NiAu5, (100) film, about 13 Å thick ({100} on the underlying tetragonal axes) by DFT (LDA) -> density of states within about 0.2 eV of the Fermi level 0.543 states/eV per atom